Computed values

WN (tungsten mononitride) (P-6m2), on the lattice of TaN by rev-vdW-DF2 → average DOS within approximately ±0.2 eV of the Fermi level 0.542 states/eV per atom, ⟨v_F⟩ 6.648 10⁵ m/s
CuO (cupric oxide) (P42/mmc) by optB88-vdW → average DOS within approximately ±0.2 eV of the Fermi level 0.548 states/eV per atom, ⟨v_F⟩ 2.975 10⁵ m/s
ScAs (Fm-3m), on the lattice of ScS by DFT-PBE → average DOS within approximately ±0.2 eV of the Fermi level 0.134 states/eV per atom, Drude ħω_p (rms average over x, y and z) 3.610 eV, orientation-averaged ρλ product 30.51 10⁻¹⁶ Ω m²
CrNbS4 (P-6m2), +2.4% biaxial strain in the (0001) plane, other dimensions held by r²SCAN+rVV10 (remark: doubtful) → average DOS within approximately ±0.2 eV of the Fermi level 0.553 states/eV per atom, ΔE vs. the undeformed cell 15.92 meV per atom, average in-plane stress (tensile positive) 5.556 GPa
InAuPdBi (F-43m), on the lattice of InAuPdSn by RPBE → average DOS within approximately ±0.2 eV of the Fermi level 0.766 states/eV per atom, ⟨v_F⟩ 5.362 10⁵ m/s
karelianite (vanadium sesquioxide), +1.5% biaxial strain in the (0001) plane by DFT (LDA) (remark: doubtful) → average DOS within approximately ±0.2 eV of the Fermi level 0.460 states/eV per atom, spin polarization around the Fermi energy 27.04 %
RuNiAl4 (I4/mmm) by WC → average DOS within approximately ±0.2 eV of the Fermi level 0.466 states/eV per atom
MgAl2 (Fd-3m) by SCAN → average DOS within approximately ±0.2 eV of the Fermi level 0.329 states/eV per atom
Ga3Ge2 (R-3m) by optB88-vdW → average DOS within approximately ±0.2 eV of the Fermi level 0.448 states/eV per atom
gamma-Nb4N3 (I4/mmm), +1.2% shear strain between [110] and [001] by DFT (r2SCAN) → average DOS within approximately ±0.2 eV of the Fermi level 0.373 states/eV per atom
Hf5CN4 (R-3m) by DFT (r2SCAN) → average DOS within approximately ±0.2 eV of the Fermi level 0.265 states/eV per atom
AuCuPtSn (F-43m) by DFT-PBE → average DOS within approximately ±0.2 eV of the Fermi level 0.409 states/eV per atom, ⟨v_F⟩ 8.656 10⁵ m/s
FeCl2 (R-3m) by rev-vdW-DF2 → average DOS within approximately ±0.2 eV of the Fermi level 0.808 states/eV per atom, ⟨v_F⟩ 1.497 10⁵ m/s, spin polarization around the Fermi energy -100 %, highest spin moment of any atom 3.498 μ_B [measured: ordered moment = 4.2 μB (for Fe, 4.2 K)]
ordered Hf0.75Zr0.25N (C2/m) by WC → average DOS within approximately ±0.2 eV of the Fermi level 0.311 states/eV per atom
Heusler MnRu2Si, +3% biaxial strain in the (001) plane by DFT-PBE → average DOS within approximately ±0.2 eV of the Fermi level 0.582 states/eV per atom, ⟨v_F⟩ 2.925 10⁵ m/s, spin polarization around the Fermi energy 94.61 %, highest spin moment of any atom 2.868 μ_B
TiVN2 (Pmm2), +2% biaxial strain in the (010) plane, other dimensions held by DFT (r2SCAN) → average DOS within approximately ±0.2 eV of the Fermi level 0.788 states/eV per atom, ⟨v_F⟩ 2.057 10⁵ m/s, average in-plane stress (tensile positive) 14.77 GPa
ReZn (Pm-3m), on the lattice of MnZn by DFT-PBE → average DOS within approximately ±0.2 eV of the Fermi level 0.791 states/eV per atom, ⟨v_F⟩ 5.918 10⁵ m/s
Cr2OTeI2 (Pmm2) by DFT-PBE → average DOS within approximately ±0.2 eV of the Fermi level 0.550 states/eV per atom, spin polarization around the Fermi energy 89.40 %, highest spin moment of any atom 3.141 μ_B
Ag2Cu2PI (P4mm) by DFT-PBEsol → average DOS within approximately ±0.2 eV of the Fermi level 0.127 states/eV per atom
ordered Cd1.5Zn1.5Ga (Amm2) by DFT (LDA) (remark: doubtful) → average DOS within approximately ±0.2 eV of the Fermi level 0.284 states/eV per atom
bcc rubidium by revPBE → average DOS within approximately ±0.2 eV of the Fermi level 0.918 states/eV per atom, ⟨v_F⟩ 7.457 10⁵ m/s, Hill-averaged shear modulus G_H 0.80 GPa, E_Hill 2.16 GPa, single-crystal elastic constant C11 2.65 GPa, single-crystal elastic constant C12 2.23 GPa [measured: shear modulus = 0.91 GPa (bcc, 298 K), Young's modulus = 2.35 GPa (bcc), C11 = 2.96 GPa (single crystal, 298 K), C12 = 2.44 GPa (single crystal, 298 K)]
Ti2NbN3 (I4/mmm), +2.4% biaxial strain in the (001) plane, other dimensions held by DFT-PBE → average DOS within approximately ±0.2 eV of the Fermi level 0.462 states/eV per atom
NbMoN2 (P-3m1), +1% biaxial strain in the (10-10) plane by LAK → average DOS within approximately ±0.2 eV of the Fermi level 0.383 states/eV per atom, ⟨v_F⟩ 6.101 10⁵ m/s
rock-salt ScS (Fm-3m), +2% biaxial strain in the (001) plane by WC → average DOS within approximately ±0.2 eV of the Fermi level 0.533 states/eV per atom, ⟨v_F⟩ 7.171 10⁵ m/s, ΔE vs. the undeformed cell 11.85 meV per atom, average in-plane stress (tensile positive) 5.120 GPa